Relaxed structures from a DFT study of Ir on In's site in In2O3 (Ia-3)

They can include metastable forms and reference structures, such as a clean host or a free molecule. Learned potentials proposed many of the starting structures, and made any amorphous part.

A periodic cell (In63IrO96), relaxed in HSE06:
160
Lattice="0 -10.157 -10.157 0 -10.157 10.157 -10.157 0 10.157" pbc="T T T"
In -2.179 -10.175 -7.633
O -0.971 -11.587 -6.425
O -1.418 -8.813 -6.073
In -2.54 -12.354 -5.081
In -0.003 -10.161 -5.081
In 0 -5.078 -5.078
O -1.42 -13.893 -4.108
O -3.654 -8.813 -4.113
O -4.108 -11.578 -3.736
O -1.345 -11.128 -3.66
O -0.969 -6.499 -3.737
In 0 -12.698 -2.884
In -2.197 -15.238 -2.54
In -2.884 -10.157 -2.541
In -2.192 -5.075 -2.54
In -0.018 -17.79 -2.179
In -5.081 -12.697 -2.197
O -3.736 -14.265 -1.421
O -6.424 -11.128 -1.43
O -1.343 -9.185 -1.422
O -0.97 -13.817 -1.345
O -4.106 -8.738 -1.346
O -0.958 -3.655 -1.343
O -1.43 -16.582 -0.971
O -3.66 -11.502 -0.971
O -1.418 -6.419 -0.969
In -0.004 -15.237 -0.003
In -2.541 -13.041 0
In -7.633 -12.335 -0.018
In -5.081 -10.16 -0.004
In 0 -10.157 0
In -2.54 -7.961 -0.002
In -5.079 -5.078 0
In -2.514 -2.861 -0.006
Ir 0 0 0
O -1.338 -1.299 0.928
O -3.652 -16.582 0.974
O -1.422 -11.5 0.971
O -6.501 -8.814 0.958
O -3.658 -6.42 0.969
O -0.928 -18.976 1.299
O -4.113 -13.811 1.344
O -6.073 -11.575 1.344
O -8.858 -11.085 1.338
O -0.971 -8.735 1.343
O -4.099 -3.648 1.339
O -1.346 -14.263 1.419
O -3.738 -9.188 1.418
O -6.431 -6.055 1.418
O -1.344 -4.084 1.418
In -0.002 -12.696 2.196
In -5.082 -7.617 2.192
In -2.884 -15.234 2.541
In -7.296 -10.151 2.514
In -2.195 -10.155 2.539
In -2.883 -5.071 2.535
In -5.086 -12.692 2.883
In -10.151 -7.643 2.861
In 0 -7.616 2.884
In -5.08 -2.54 2.884
O -1.339 -16.214 3.647
O -4.108 -16.653 3.737
O -6.42 -14.265 3.66
O -9.183 -13.809 3.732
O -0.969 -11.575 3.738
O -3.737 -11.126 3.658
O -8.814 -9.199 3.656
O -6.055 -8.739 3.726
O -4.107 -6.5 3.731
O -1.344 -6.044 3.654
O -6.426 -4.107 3.657
O -3.732 -0.974 3.652
O -3.657 -13.888 4.108
O -6.51 -11.496 4.099
O -1.419 -8.811 4.106
O -8.739 -6.431 4.102
O -3.66 -3.737 4.108
In -2.535 -17.431 5.071
In -5.075 -15.232 5.082
In -7.617 -13.041 5.08
In -2.54 -12.348 5.082
In -5.079 -10.157 5.078
In -7.617 -7.965 5.075
In -2.54 -7.273 5.077
In -5.082 -5.082 5.075
In 0 -5.078 5.078
In -7.622 -2.883 5.086
In -5.079 0 5.079
O -6.497 -16.577 6.049
O -6.5 -6.426 6.049
O -1.418 -13.883 6.055
O -8.738 -11.503 6.051
O -3.647 -8.818 6.058
O -6.05 -13.814 6.426
O -4.102 -11.575 6.431
O -9.187 -8.739 6.419
O -0.974 -6.505 6.425
O -6.049 -3.66 6.42
O -6.425 -19.34 6.505
O -3.731 -16.207 6.499
O -8.813 -14.27 6.503
O -1.343 -11.115 6.501
O -6.42 -9.188 6.499
O -3.737 -6.049 6.496
O -8.818 -4.1 6.51
In -5.077 -17.773 7.273
In -0.006 -12.67 7.296
In -5.071 -7.622 7.274
In -7.274 -15.243 7.622
In -7.961 -10.158 7.617
In -2.861 -10.163 7.643
In -7.273 -5.08 7.617
In -5.075 -12.697 7.965
In -10.155 -7.617 7.961
O -8.813 -16.23 8.739
O -3.726 -14.259 8.739
O -6.419 -11.126 8.739
O -8.811 -6.051 8.738
O -6.058 -16.666 8.818
O -9.186 -11.579 8.813
O -1.299 -9.229 8.819
O -4.084 -8.739 8.813
O -6.044 -6.503 8.813
O -9.229 -1.338 8.858
O -8.819 -19.015 9.229
O -6.499 -13.894 9.188
O -3.656 -11.5 9.199
O -8.735 -8.814 9.186
O -6.505 -3.731 9.183
In -7.643 -17.453 10.163
In -7.617 -12.352 10.159
In -5.076 -10.154 10.161
In -2.524 -7.978 10.174
In -7.616 -7.273 10.157
In -10.153 -5.076 10.16
In -5.078 -5.078 10.157
O -8.739 -13.895 11.126
O -6.497 -8.812 11.128
O -8.727 -3.732 11.128
O -9.199 -16.659 11.5
O -6.051 -11.576 11.503
O -9.186 -6.497 11.502
O -8.814 -11.129 11.579
O -3.733 -9.186 11.587
O -6.421 -6.049 11.577
In -10.139 -2.523 12.335
In -5.076 -7.617 12.354
In -7.965 -15.239 12.697
In -7.273 -10.157 12.698
In -7.96 -5.076 12.697
O -8.812 -9.186 13.817
O -9.188 -13.815 13.894
O -6.049 -8.736 13.893
O -6.503 -11.501 14.27
O -8.736 -6.421 14.265
In -10.154 -10.153 15.238
In -7.617 -7.96 15.238
O -8.739 -11.501 16.231
O -9.186 -8.727 16.582
In -7.978 -10.139 17.79

A periodic cell (In63IrO96, charge +1, net moment 1 μB), relaxed in HSE06:
160
Lattice="0 -10.157 -10.157 0 -10.157 10.157 -10.157 0 10.157" pbc="T T T"
In -2.185 -10.185 -7.617
O -0.975 -11.588 -6.432
O -1.411 -8.81 -6.096
In -2.546 -12.36 -5.073
In -0.001 -10.164 -5.076
In 0 -5.078 -5.078
O -1.42 -13.895 -4.106
O -3.649 -8.815 -4.118
O -4.112 -11.577 -3.732
O -1.347 -11.13 -3.664
O -0.969 -6.501 -3.741
In 0 -12.703 -2.881
In -2.199 -15.243 -2.542
In -2.885 -10.156 -2.541
In -2.195 -5.081 -2.546
In -5.08 -12.704 -2.2
O -3.733 -14.27 -1.419
O -6.462 -11.135 -1.421
O -1.346 -9.186 -1.422
O -0.972 -13.84 -1.344
O -4.111 -8.741 -1.349
O -0.953 -3.647 -1.349
O -1.422 -16.63 -0.964
O -3.68 -11.505 -0.969
O -1.417 -6.415 -0.973
In -0.005 -15.241 0.006
In -2.544 -13.041 0.001
In -7.617 -12.341 -0.018
In -5.085 -10.154 -0.005
In 0 -10.157 0
In -2.539 -7.96 -0.004
In -5.079 -5.078 0
In -2.524 -2.876 -0.016
Ir 0 0 0
O -1.33 -1.293 0.904
O -3.65 -16.58 0.977
O -1.423 -11.502 0.969
O -6.504 -8.812 0.958
O -3.657 -6.419 0.969
O -0.865 -19.034 1.287
O -4.121 -13.805 1.342
O -6.11 -11.57 1.347
O -8.917 -11.013 1.32
O -0.97 -8.731 1.343
O -4.098 -3.647 1.339
O -1.349 -14.265 1.418
O -3.742 -9.189 1.415
O -6.43 -6.052 1.423
O -1.346 -4.078 1.411
In -0.002 -12.695 2.196
In -5.074 -7.612 2.194
In -0.002 -2.537 2.188
In -2.885 -15.228 2.544
In -2.196 -10.154 2.536
In -7.279 -10.13 2.527
In -2.884 -5.071 2.537
In -5.092 -12.692 2.883
In -10.133 -7.633 2.884
In 0 -7.61 2.881
In -5.084 -2.544 2.886
O -1.336 -16.217 3.644
O -4.106 -16.652 3.735
O -6.423 -14.261 3.66
O -9.183 -13.808 3.725
O -0.97 -11.573 3.738
O -3.743 -11.126 3.652
O -8.809 -9.204 3.658
O -6.049 -8.731 3.731
O -4.105 -6.499 3.733
O -1.343 -6.04 3.655
O -6.425 -4.106 3.661
O -3.735 -0.977 3.653
O -3.662 -13.888 4.104
O -6.514 -11.491 4.096
O -1.418 -8.808 4.105
O -8.731 -6.429 4.109
O -3.661 -3.736 4.108
In -2.535 -17.432 5.068
In -5.077 -15.232 5.081
In -7.617 -13.04 5.083
In -2.546 -12.35 5.07
In -5.079 -10.157 5.079
In 0.001 -10.149 5.076
In -7.611 -7.964 5.087
In -2.54 -7.274 5.074
In -5.08 -5.082 5.076
In 0 -5.078 5.078
In -7.622 -2.882 5.089
In -5.079 0 5.079
O -6.496 -16.578 6.049
O -1.426 -13.885 6.048
O -8.739 -11.506 6.052
O -3.643 -8.823 6.061
O -6.495 -6.426 6.053
O -6.053 -13.815 6.424
O -4.108 -11.583 6.426
O -9.187 -8.741 6.419
O -0.974 -6.506 6.432
O -6.051 -3.662 6.422
O -6.422 -19.337 6.504
O -3.732 -16.208 6.496
O -8.814 -14.274 6.502
O -1.349 -11.11 6.499
O -6.414 -9.188 6.505
O -3.734 -6.053 6.497
O -8.821 -4.097 6.513
In -5.073 -17.77 7.271
In -0.024 -12.681 7.273
In -5.065 -7.622 7.274
In -7.273 -15.243 7.62
In -7.961 -10.16 7.621
In -2.878 -10.184 7.63
In -7.272 -5.086 7.613
In -10.156 -17.776 7.969
In -5.083 -12.702 7.963
In -10.156 -7.618 7.961
O -8.811 -16.236 8.746
O -3.727 -14.262 8.735
O -6.415 -11.125 8.742
O -8.808 -6.048 8.739
O -6.059 -16.667 8.818
O -9.187 -11.582 8.814
O -1.24 -9.301 8.837
O -4.047 -8.744 8.81
O -6.036 -6.509 8.815
O -9.293 -1.28 8.87
O -6.5 -13.895 9.188
O -3.653 -11.502 9.199
O -8.734 -8.812 9.188
O -6.507 -3.734 9.18
O -8.827 -19.021 9.253
In -7.633 -17.437 10.173
In -7.618 -12.354 10.161
In -5.072 -10.16 10.162
In -2.54 -7.973 10.175
In -7.613 -7.273 10.156
In -10.153 -5.073 10.151
In -5.079 -5.078 10.157
O -8.74 -13.899 11.13
O -6.477 -8.809 11.126
O -8.735 -3.684 11.121
O -9.204 -16.666 11.506
O -6.046 -11.573 11.506
O -9.185 -6.474 11.501
O -8.812 -11.128 11.579
O -3.696 -9.179 11.578
O -6.424 -6.044 11.576
In -5.077 -7.61 12.357
In -7.962 -15.233 12.703
In -7.272 -10.158 12.698
In -7.958 -5.071 12.699
O -8.81 -9.184 13.821
O -9.188 -13.812 13.898
O -6.045 -8.737 13.889
O -6.508 -11.499 14.275
O -8.737 -6.419 14.263
In -7.611 -7.954 15.23
O -8.746 -11.504 16.253
O -9.182 -8.726 16.589
In -7.972 -10.129 17.774

A periodic cell (In63IrO96, charge +2, net moment 2 μB), relaxed in HSE06:
160
Lattice="0 -10.157 -10.157 0 -10.157 10.157 -10.157 0 10.157" pbc="T T T"
In -2.193 -10.165 -7.604
O -0.966 -11.581 -6.471
O -1.402 -8.811 -6.096
In -2.549 -12.36 -5.074
In 0 -5.078 -5.078
O -1.419 -13.891 -4.109
O -3.651 -8.816 -4.122
O -4.109 -11.576 -3.734
O -1.345 -11.132 -3.683
O -0.968 -6.502 -3.743
In -2.2 -15.242 -2.55
In -2.198 -5.087 -2.551
In -2.881 -10.155 -2.546
In -5.067 -12.711 -2.208
O -3.727 -14.277 -1.418
O -6.458 -11.138 -1.427
O -1.344 -9.187 -1.425
O -4.11 -8.743 -1.352
O -0.956 -3.645 -1.351
O -0.969 -13.866 -1.346
O -1.403 -16.688 -0.975
O -3.681 -11.509 -0.97
O -1.416 -6.413 -0.975
In -0.003 -15.244 0.016
In -2.543 -13.043 0.002
In -7.597 -12.354 -0.042
In -5.079 -10.153 -0.01
In 0 -10.157 0
In -2.536 -7.96 -0.007
In -5.078 -5.078 0
In -2.539 -2.891 -0.035
Ir 0 0 0
O -1.315 -1.257 0.857
O -3.655 -16.571 0.982
O -1.422 -11.505 0.969
O -6.499 -8.807 0.956
O -3.652 -6.416 0.967
O -0.868 -19.021 1.282
O -4.128 -13.797 1.34
O -6.144 -11.562 1.348
O -8.938 -10.9 1.259
O -0.967 -8.729 1.343
O -4.097 -3.644 1.335
O -1.353 -14.272 1.415
O -3.742 -9.19 1.413
O -6.424 -6.047 1.431
O -1.356 -4.063 1.403
In -0.002 -12.695 2.198
In -5.062 -7.606 2.193
In -0.028 -2.572 2.204
In -2.197 -10.154 2.534
In -7.244 -10.106 2.546
In -2.888 -5.071 2.537
In -2.887 -15.223 2.55
In -5.097 -12.692 2.881
In -10.126 -7.625 2.894
In -0.002 -7.607 2.88
In -5.086 -2.543 2.885
O -1.336 -16.218 3.644
O -3.748 -11.126 3.648
O -8.8 -9.211 3.648
O -4.108 -16.652 3.735
O -6.427 -14.257 3.662
O -9.183 -13.811 3.729
O -0.975 -11.574 3.742
O -6.039 -8.718 3.737
O -4.102 -6.495 3.734
O -1.342 -6.034 3.651
O -6.423 -4.103 3.663
O -3.727 -0.977 3.653
O -3.667 -13.89 4.102
O -6.514 -11.488 4.096
O -1.418 -8.806 4.106
O -8.728 -6.43 4.111
O -3.659 -3.734 4.105
In -2.536 -17.431 5.068
In -5.078 -15.234 5.081
In -7.614 -13.039 5.088
In -2.55 -12.355 5.063
In -10.147 -10.164 5.081
In -5.079 -10.157 5.078
In -0.01 -10.15 5.076
In -7.607 -7.959 5.094
In -2.543 -7.275 5.069
In -5.079 -5.08 5.076
In 0 -5.079 5.078
In -7.621 -2.883 5.089
In -5.078 0 5.078
O -1.429 -13.884 6.046
O -6.498 -16.58 6.052
O -8.739 -11.508 6.051
O -3.643 -8.826 6.061
O -6.49 -6.424 6.055
O -6.055 -13.819 6.423
O -4.118 -11.596 6.42
O -9.182 -8.74 6.415
O -0.974 -6.503 6.428
O -6.049 -3.662 6.422
O -6.43 -19.337 6.504
O -3.734 -16.211 6.494
O -8.815 -14.28 6.506
O -1.357 -11.103 6.508
O -6.409 -9.188 6.509
O -3.73 -6.057 6.495
O -8.821 -4.096 6.513
In -5.071 -17.771 7.272
In -10.155 -12.708 7.277
In -0.031 -12.688 7.263
In -5.06 -7.622 7.276
In -7.269 -15.243 7.62
In -7.96 -10.16 7.623
In -2.913 -10.208 7.611
In -7.27 -5.091 7.607
In -10.129 -17.742 7.953
In -5.095 -12.708 7.964
In -10.155 -7.619 7.959
O -3.733 -14.267 8.726
O -6.415 -11.124 8.744
O -8.804 -6.042 8.742
O -6.06 -16.67 8.822
O -8.801 -16.251 8.754
O -9.19 -11.585 8.814
O -4.013 -8.752 8.809
O -6.029 -6.517 8.817
O -1.219 -9.414 8.898
O -9.289 -1.293 8.875
O -6.505 -13.898 9.19
O -3.658 -11.507 9.201
O -8.735 -8.809 9.188
O -6.502 -3.743 9.175
O -8.842 -19.057 9.3
In -10.154 -5.07 10.141
In -7.618 -17.423 10.192
In -7.621 -12.354 10.164
In -5.078 -10.161 10.167
In -2.56 -7.96 10.199
In -7.614 -7.271 10.155
In -5.079 -5.079 10.157
O -8.741 -13.901 11.132
O -6.476 -8.805 11.127
O -8.754 -3.626 11.132
O -9.201 -16.669 11.508
O -6.047 -11.571 11.509
O -9.188 -6.448 11.503
O -8.813 -11.127 11.582
O -3.699 -9.176 11.584
O -6.43 -6.037 11.575
In -5.09 -7.603 12.365
In -7.959 -15.227 12.708
In -7.276 -10.159 12.703
In -7.957 -5.072 12.707
O -8.812 -9.182 13.84
O -9.189 -13.812 13.9
O -6.048 -8.738 13.891
O -6.506 -11.498 14.279
O -8.738 -6.423 14.266
In -7.608 -7.954 15.231
O -8.755 -11.503 16.253
O -9.191 -8.733 16.628
In -7.964 -10.149 17.761

A periodic cell (In63IrO96, charge +3, net moment 3 μB), relaxed in HSE06:
160
Lattice="0 -10.157 -10.157 0 -10.157 10.157 -10.157 0 10.157" pbc="T T T"
In -2.208 -10.156 -7.573
O -0.972 -11.566 -6.52
O -1.394 -8.803 -6.123
In -2.559 -12.364 -5.07
In 0 -5.079 -5.079
O -1.417 -13.885 -4.115
O -3.645 -8.817 -4.129
O -4.116 -11.574 -3.728
O -1.35 -11.128 -3.708
O -0.967 -6.509 -3.747
In -2.207 -15.228 -2.559
In -2.199 -5.1 -2.557
In -2.882 -10.153 -2.549
In -5.071 -12.716 -2.207
O -3.728 -14.273 -1.417
O -6.521 -11.129 -1.409
O -1.346 -9.19 -1.426
O -4.112 -8.743 -1.354
O -0.951 -3.649 -1.357
O -0.971 -13.865 -1.35
O -1.409 -16.679 -0.972
O -3.708 -11.507 -0.971
O -1.415 -6.413 -0.975
In -2.552 -2.918 -0.055
In -0.005 -15.237 0.018
In -2.55 -13.039 0.004
In -7.573 -12.365 0.001
In 0 -10.157 0
In -5.08 -10.139 -0.006
In -2.534 -7.959 -0.005
In -5.079 -5.079 0
Ir 0 0 0
O -1.27 -1.235 0.772
O -3.658 -16.581 0.978
O -1.427 -11.503 0.966
O -6.508 -8.8 0.951
O -3.649 -6.411 0.967
O -0.771 -19.043 1.234
O -4.129 -13.802 1.34
O -8.923 -10.926 1.27
O -0.967 -8.731 1.346
O -4.095 -3.643 1.332
O -1.354 -14.269 1.414
O -6.123 -11.551 1.354
O -3.744 -9.182 1.415
O -6.421 -6.038 1.441
O -1.354 -4.035 1.394
In -0.005 -12.691 2.198
In -5.057 -7.6 2.199
In -0.002 -2.584 2.208
In -2.885 -15.223 2.548
In -2.198 -10.152 2.534
In -2.886 -5.066 2.537
In -7.239 -10.102 2.552
In -5.092 -12.694 2.885
In -10.102 -7.605 2.918
In -0.004 -7.607 2.882
In -5.091 -2.548 2.885
O -1.332 -16.219 3.643
O -3.747 -11.124 3.648
O -8.8 -9.206 3.649
O -1.34 -6.028 3.645
O -4.103 -16.652 3.73
O -6.427 -14.26 3.662
O -9.179 -13.815 3.733
O -0.975 -11.572 3.744
O -6.037 -8.715 3.736
O -4.1 -6.489 3.735
O -6.422 -4.1 3.668
O -3.733 -0.978 3.658
O -3.668 -13.892 4.1
O -6.514 -11.489 4.095
O -1.414 -8.803 4.112
O -8.716 -6.421 4.12
O -3.662 -3.73 4.103
In -2.537 -17.429 5.065
In -5.078 -15.235 5.079
In -7.609 -13.042 5.091
In -2.557 -12.356 5.056
In -10.139 -10.163 5.077
In -5.079 -10.157 5.078
In -0.018 -10.151 5.08
In -7.6 -7.958 5.1
In -2.548 -7.272 5.066
In -5.079 -5.079 5.078
In 0 -5.078 5.078
In -7.62 -2.885 5.092
In -5.079 0 5.078
O -1.441 -13.893 6.037
O -8.743 -11.511 6.045
O -6.496 -16.584 6.054
O -3.643 -8.825 6.062
O -6.489 -6.422 6.057
O -6.057 -13.825 6.422
O -4.12 -11.599 6.421
O -9.182 -8.742 6.413
O -0.978 -6.499 6.424
O -6.054 -3.662 6.427
O -6.424 -19.336 6.499
O -3.735 -16.214 6.489
O -8.817 -14.286 6.512
O -1.357 -11.108 6.508
O -6.41 -9.19 6.509
O -3.73 -6.055 6.495
O -8.825 -4.095 6.514
In -0.055 -12.709 7.239
In -5.066 -17.766 7.272
In -10.153 -12.707 7.275
In -5.065 -7.62 7.272
In -7.271 -15.248 7.62
In -7.959 -10.162 7.623
In -2.918 -10.212 7.605
In -7.272 -5.092 7.609
In -10.155 -17.73 7.948
In -5.101 -12.714 7.958
In -10.152 -7.623 7.959
O -3.736 -14.276 8.716
O -6.413 -11.132 8.742
O -8.803 -6.045 8.743
O -6.062 -16.671 8.825
O -8.803 -16.279 8.763
O -9.19 -11.584 8.811
O -4.034 -8.763 8.803
O -6.028 -6.512 8.817
O -1.234 -9.388 8.887
O -9.386 -1.271 8.923
O -6.509 -13.903 9.19
O -3.649 -11.514 9.206
O -8.731 -8.811 9.191
O -6.499 -3.733 9.179
O -8.887 -19.079 9.385
In -10.152 -5.077 10.139
In -7.605 -17.396 10.212
In -7.623 -12.355 10.162
In -5.077 -10.175 10.163
In -2.584 -7.949 10.157
In -7.608 -7.275 10.153
In -5.079 -5.079 10.157
O -8.742 -13.901 11.132
O -6.449 -8.807 11.128
O -8.748 -3.636 11.129
O -9.206 -16.665 11.514
O -6.045 -11.571 11.511
O -9.186 -6.449 11.506
O -8.811 -11.124 11.583
O -3.636 -9.185 11.566
O -6.429 -6.041 11.574
In -5.087 -7.598 12.364
In -7.958 -15.214 12.714
In -7.276 -10.161 12.706
In -7.95 -5.086 12.716
O -9.19 -13.805 13.904
O -8.807 -9.186 13.865
O -6.041 -8.74 13.885
O -6.512 -11.496 14.286
O -8.74 -6.429 14.272
In -7.598 -7.95 15.227
O -8.763 -11.511 16.28
O -9.185 -8.748 16.677
In -7.949 -10.158 17.73

A periodic cell (In63IrO96, charge +2, net moment 2 μB), relaxed in HSE06:
160
Lattice="0 -10.157 -10.157 0 -10.157 10.157 -10.157 0 10.157" pbc="T T T"
In -2.193 -10.165 -7.604
O -0.965 -11.581 -6.472
O -1.401 -8.811 -6.096
In -2.548 -12.361 -5.075
In 0.001 -5.079 -5.079
O -1.418 -13.892 -4.11
O -3.65 -8.816 -4.123
O -4.108 -11.576 -3.734
O -1.344 -11.132 -3.684
O -0.967 -6.503 -3.743
In -2.2 -15.243 -2.551
In -2.197 -5.087 -2.552
In -2.88 -10.156 -2.547
In -5.067 -12.712 -2.208
O -3.727 -14.277 -1.418
O -6.458 -11.139 -1.428
O -1.344 -9.188 -1.426
O -4.109 -8.743 -1.352
O -0.956 -3.645 -1.351
O -0.968 -13.867 -1.347
O -1.402 -16.688 -0.975
O -3.68 -11.509 -0.971
O -1.415 -6.413 -0.975
In -0.002 -15.245 0.015
In -2.542 -13.043 0.002
In -7.596 -12.354 -0.043
In -5.079 -10.153 -0.011
In 0.001 -10.157 -0.001
In -2.535 -7.961 -0.007
In -5.078 -5.079 -0.001
In -2.539 -2.891 -0.036
Ir 0.001 0 -0.001
O -1.315 -1.257 0.856
O -3.654 -16.572 0.981
O -1.421 -11.505 0.968
O -6.498 -8.807 0.955
O -3.651 -6.416 0.966
O -0.867 -19.022 1.281
O -4.127 -13.798 1.339
O -6.143 -11.562 1.348
O -8.938 -10.9 1.258
O -0.966 -8.73 1.343
O -4.096 -3.644 1.334
O -1.352 -14.272 1.414
O -3.742 -9.19 1.412
O -6.424 -6.047 1.43
O -1.355 -4.063 1.402
In -0.002 -12.696 2.197
In -5.061 -7.606 2.193
In -0.027 -2.573 2.203
In -2.887 -15.223 2.549
In -2.196 -10.155 2.534
In -7.244 -10.106 2.545
In -2.888 -5.071 2.537
In -5.096 -12.692 2.881
In -10.125 -7.626 2.893
In -0.001 -7.607 2.879
In -5.085 -2.544 2.885
O -1.336 -16.219 3.644
O -3.747 -11.126 3.647
O -8.8 -9.212 3.648
O -1.341 -6.034 3.65
O -4.107 -16.652 3.734
O -6.427 -14.258 3.662
O -9.183 -13.811 3.728
O -0.975 -11.574 3.741
O -6.038 -8.719 3.736
O -4.101 -6.495 3.733
O -6.422 -4.104 3.663
O -3.727 -0.977 3.653
O -3.667 -13.89 4.102
O -6.513 -11.488 4.095
O -1.418 -8.806 4.105
O -8.727 -6.431 4.111
O -3.659 -3.734 4.104
In -2.536 -17.432 5.068
In -5.077 -15.234 5.081
In -7.613 -13.04 5.088
In -2.55 -12.355 5.062
In -10.147 -10.164 5.08
In -5.078 -10.157 5.078
In -0.009 -10.15 5.076
In -7.606 -7.96 5.094
In -2.542 -7.275 5.068
In -5.078 -5.08 5.075
In 0.001 -5.079 5.078
In -7.62 -2.883 5.088
In -5.078 0 5.078
O -1.428 -13.884 6.045
O -6.497 -16.581 6.052
O -8.738 -11.508 6.05
O -3.643 -8.827 6.061
O -6.489 -6.425 6.054
O -6.055 -13.819 6.422
O -4.118 -11.596 6.42
O -9.181 -8.741 6.415
O -0.973 -6.504 6.427
O -6.049 -3.663 6.422
O -6.429 -19.337 6.503
O -3.733 -16.211 6.493
O -8.815 -14.281 6.506
O -1.356 -11.103 6.508
O -6.409 -9.189 6.509
O -3.729 -6.057 6.494
O -8.82 -4.096 6.512
In -5.071 -17.771 7.271
In -10.154 -12.708 7.277
In -0.031 -12.689 7.262
In -5.059 -7.622 7.275
In -7.268 -15.244 7.619
In -7.96 -10.16 7.622
In -2.912 -10.208 7.611
In -7.269 -5.091 7.606
In -10.129 -17.742 7.953
In -5.095 -12.709 7.963
In -10.154 -7.619 7.959
O -3.732 -14.267 8.726
O -6.414 -11.124 8.744
O -8.804 -6.043 8.741
O -6.06 -16.67 8.822
O -8.801 -16.252 8.754
O -9.189 -11.585 8.813
O -4.013 -8.753 8.808
O -6.029 -6.517 8.817
O -1.218 -9.414 8.897
O -9.289 -1.293 8.874
O -6.505 -13.898 9.19
O -3.658 -11.507 9.201
O -8.735 -8.81 9.188
O -6.502 -3.743 9.175
O -8.841 -19.058 9.299
In -10.154 -5.07 10.14
In -7.617 -17.424 10.191
In -7.62 -12.354 10.163
In -5.077 -10.162 10.167
In -2.56 -7.961 10.198
In -7.613 -7.271 10.154
In -5.078 -5.079 10.156
O -8.74 -13.901 11.131
O -6.475 -8.805 11.127
O -8.753 -3.627 11.131
O -9.2 -16.669 11.507
O -6.047 -11.572 11.508
O -9.187 -6.448 11.503
O -8.812 -11.127 11.581
O -3.698 -9.176 11.584
O -6.429 -6.037 11.574
In -5.089 -7.603 12.364
In -7.959 -15.227 12.708
In -7.275 -10.159 12.703
In -7.956 -5.072 12.707
O -8.811 -9.183 13.84
O -9.189 -13.812 13.899
O -6.048 -8.739 13.89
O -6.506 -11.498 14.279
O -8.738 -6.423 14.266
In -7.608 -7.954 15.23
O -8.755 -11.504 16.252
O -9.19 -8.734 16.627
In -7.963 -10.149 17.76
